First-principles data

We ran PBEsol on a rhombohedral Mg₄SeTe₃(11-20) slab (space group R3m, No. 160) (d_slab = 11.2 Å) and found that its surface energy is 0.37 J m-2.

We ran r²SCAN on La3Y2GaSe4 (space group Cm) and found that its density of states N(E) averaged over approximately EF ± 0.4 eV is 0.394 states/eV per atom.

When monoclinic MnFe₂Pt₂Ni (space group P2/m, No. 10) is calculated with PBEsol, the density of states N(E) averaged over approximately EF ± 0.4 eV is 0.971 states/eV per atom and the largest on-site spin moment is 3.389 μ_B.

We ran r²SCAN on a monoclinic La₂PdNiCu(010) slab (space group P2₁/m, No. 11) (d_slab = 4.1 Å) and found that its work function Φ is 2.56 eV.